Simulation summary

(110)-oriented tetragonal Ca₃ZrPd₄ surface (space group P4/mmm), 12.0 Å thick film
functional: HSE06
work function: 3.23 eV

Ta8Sn (space group I4/mmm), (110) surface, 6.9 Å film
functional: HSE12s
work function: 4.86 eV

Au₃Ag₆In₂, (001) film, ~10 Å thick, indexed on the ordered crystal's axes, outermost Ag replaced by Co
functional: HISS
remark: doubtful
work function: 4.24 eV

CaMgGa2 (space group Fm-3m), (110) surface, 4.9 Å film
functional: PBEsol
remark: doubtful
work function: 3.14 eV